Calculated properties

Calculations on a pair made of a vacancy on the In sublattice and a Ti-for-In substitution in cubic In2O3 (in its lowest form at each charge) with r2SCAN (remark: not checked against measurements) yield a minimum eigenvalue of the elastic dipole tensor P(q = -2), electron chemical potential at the VBM (positive for a defect that expands the host) of -6.2 eV, a P2 (principal elastic dipole components ordered P1 ≤ P2 ≤ P3, positive = expansive), q = -2, EF = E_VBM of -2.4 eV and a largest principal elastic dipole component, q = -2, Fermi level referenced to and set at the VBM (positive sign for lattice dilation) of 1.4 eV.
With HSE06-D3(BJ)//r2SCAN+rVV10 with a ωB97M-V cluster correction, we obtain for the reaction Ge2H6(g) → GeH3* + GeH3* (dissociative adsorption) at the two atoms of one dimer (bare Ge and bare Ge) on hydrogen-passivated (2×1) reconstruction of the germanium (001) surface, outside the reaction site (2.56 nm² cell) (remark: r2SCAN+rVV10 missed its lab check on barriers; other bonds change too; the product isn't quite the equation's) a reverse barrier of 1.25 eV.
Calculations on the gas-phase reaction TaF3(OH)2 → TaF3(OH) + OH with PBE0-D3(BJ) (remark: not checked against measurements) yield a bond dissociation enthalpy at 298 K of 466.6 kJ/mol and a ΔS of reaction at T = 298 K and p = 1 bar of 163 J/(mol K).
With PBEsol on r2SCAN geometries, we obtain for Ag replacing Ru at the coherent twin interface with (111) twin plane in Ru in Fm-3m (remark: not checked against measurements; the reference site may not be converged) a ΔE_seg (site adjacent to the fault plane, nearest position, negative = segregation favored) of 0.315 eV and an E_seg at the most stable site near the fault, negative for binding of -0.090 eV.
With rev-vdW-DF2, we obtain for splitting of chemisorbed SiHCl3 into adsorbed SiHCl2 and a chlorine adatom on Si-terminated C54-type TiSi2(111) (remark: a lower path, on which other bonds change too, may exist) a d(Cl–Si) at the transition state for the bond being cleaved of 2.25 angstrom, a magnitude of the imaginary vibrational wavenumber at the saddle point, slab kept rigid of 66 cm⁻¹, a net adsorbate charge at the transition state from Bader analysis of -0.39 e and an E_ZPE(TS) − E_ZPE(IS) of -0.04 eV.
Calculations on the gas-phase dissociative ionization e⁻ + Si(OMe)3 → Si(OMe)2⁺ + OCH3 + 2 e⁻ with CCSD(T)//ωB97X-D3(BJ) (remark: not checked against measurements) yield a thermochemical threshold Eth(0 K) of 11.43 eV.
Calculations on the gas-phase dissociative electron attachment e⁻ + AsH2(SMe) → AsH(SMe) + H⁻ with CCSD(T)//ωB97X-D3(BJ) (remark: not checked against measurements) yield a thermochemical threshold Eth(0 K) of 2.13 eV.
Calculations on an O vacancy in amorphous In-Ga-Zn oxide (In:Ga:Zn = 2:1:3) (162-atom sample no. 2) with HISS + transition-state theory with r2SCAN prefactors (remark: a learned potential made the glass; not checked against measurements; corrected for the glass's own relaxation) yield a log D (base 10, D in cm²/s) for the +2 charge state at 100 °C of -13.6, a log D (base 10, D in cm²/s) for the +2 charge state at 200 °C of -10.8, a log D (base 10, D in cm²/s) for the +2 charge state at 300 °C of -9.0 and a log D (base 10, D in cm²/s) for the +2 charge state at 400 °C of -7.7.
With ωB97X-D3(BJ), we obtain for gaseous BCl2(OH) (name: dichloro(hydroxy)borane) a zero-point vibrational energy of 0.593 eV, a lowest normal-mode frequency (harmonic) of 267 cm⁻¹ and an ω_max (harmonic) of 3875 cm⁻¹.
Calculations on a Pd-for-Sc substitution in L12 Al3Sc with PBEsol (remark: not checked against measurements) yield a relaxation volume ΔV_rel of -1.1 Å3, a (dE_f/dε_∥)_min over orientations, (001) biaxial strain, tension positive of -5 meV/%, a maximum dE_f/dε over defect orientations for biaxial tensile strain in the (001) plane of 39 meV/%, a strain derivative of the defect formation energy for uniaxial stress along [100] (tensile strain positive), minimum over defect orientations of -20 meV/% and a maximum ∂E_form/∂ε over orientations, uniaxial tension along [100] with lateral relaxation of 16 meV/%.
Calculations on the reaction O-H* + RuCpEt(CO)2 → O-RuEt(CO)2* + CpH (RuCpEt(CO)2 = dicarbonyl(cyclopentadienyl)(ethyl)ruthenium) on OH-terminated amorphous SiO2 (4.1 OH nm⁻²) (1.45 nm² cell) with r2SCAN+rVV10 (remark: this method missed its lab check on barriers; one patch of a glass that a learned potential made; the reference surface relaxed to a lower form; the slab has a lower form) yield a saddle-point energy relative to the isolated reactants of 0.49 eV.
With r2SCAN, we obtain for a Be-for-C substitution in 4H-SiC (on the quasi-cubic site of C, net spin 1 μB at charge +3 and 0 μB at charge +2) (remark: it has rearranged away from the named sites; a lower electronic state was found; such energies were too low in their lab check) a classical (Franck-Condon) emission energy for radiative electron capture at charge +3 of 1.50 eV and an optical ionization energy (vertical) for hole detrapping from charge +3 of 1.11 eV.